Computed values

ωB97M-V//r²SCAN+rVV10 run on low-cristobalite SiO2(101) with 4.9 single silanol groups per square nanometre, reaction Hf-O-H* + Zr(NMe2)4 → Hf-O-Zr(NMe2)3* + HNMe2 (next cycle's ligand exchange; following O-H* + HfCl4 → O-HfCl3* + HCl and then O-HfCl3* + H2O → O-HfCl2(OH)* + HCl and then O-HfCl2(OH)* + H2O → O-HfCl(OH)2* + HCl and then O-HfCl(OH)2* + H2O → O-Hf(OH)3* + HCl; the grafted Hf is bonded to one O and one OH of the surface), cell cross-section 1.63 nm² parallel to the surface (remark: r2SCAN+rVV10 missed its lab check on barriers) finished: activation barrier (from the adsorbed state) = 0.32 eV, transition-state energy (relative to the separated reactants) = -1.99 eV, reverse barrier (from the adsorbed products) = 1.08 eV, overall barrier (largest rise from any state to a later one, desorption included) = 1.44 eV
rev-vdW-DF2//r²SCAN+rVV10 run on H/Si(001)-(2×1) with ε∥ = +1.5%, reaction SiCl2(g) + H* → SiHCl2* (insertion in a surface bond) at a surface Si atom, cell cross-section 2.44 nm² parallel to the surface (remark: not checked against measurements) finished: activation barrier (from the adsorbed state) = 0.68 eV, transition-state energy (relative to the separated reactants) = 0.08 eV, reverse barrier = 1.83 eV, overall barrier (largest rise from any state to a later one) = 0.68 eV